MACE-MPA-0 (machine-learned potential) gives ZrRu2Si2 (space group I4/mmm) (remark: without LO-TO splitting) a highest Γ-point phonon frequency of 477 1/cm.
DFT (PBEsol) gives Ti6C3N2 (space group C2/m) (remark: without LO-TO splitting) a highest Γ-point phonon frequency of 743 1/cm.
MACE-MPA-0 (machine-learned potential) gives CrMnAl (space group I4mm) (remark: without LO-TO splitting) a highest Γ-point phonon frequency of 320 1/cm.
PET-OMat-S (machine-learned potential) gives SrNiCu2 (space group R3m) (remark: without LO-TO splitting) a highest Γ-point phonon frequency of 247 1/cm.
DFT (PBEsol) gives Pd5Sn (space group C2/m) (remark: without LO-TO splitting) a highest Γ-point phonon frequency of 215 1/cm.
EAM (force field) gives FePt4Ni4 (space group I4/mmm) (remark: without LO-TO splitting) a highest Γ-point phonon frequency of 253 1/cm.
BEEF-vdW gives Ag2RuBr6 (space group R-3) (remark: without LO-TO splitting) a highest Γ-point phonon frequency of 211 1/cm.
PET-OMat-S (machine-learned potential) gives Nb4WGe3 (space group I4/mcm) (remark: without LO-TO splitting) a highest Γ-point phonon frequency of 296 1/cm.
PET-OMAD-S (machine-learned potential) gives K2NaBi (space group P6_3/mmc) (remark: without LO-TO splitting) a highest Γ-point phonon frequency of 147 1/cm.
DFT (r2SCAN) predicts that SrAuP (space group Cmc21) (remark: without LO-TO splitting) has a highest Γ-point phonon frequency of 312 1/cm.
PET-OMat-S (machine-learned potential) predicts that MoCr8 (space group I4/mmm) (remark: without LO-TO splitting) has a highest Γ-point phonon frequency of 343 1/cm.
DFT (PBEsol) predicts that IrRh3Cu3 (space group P6_3/m) (remark: without LO-TO splitting) has a highest Γ-point phonon frequency of 247 1/cm.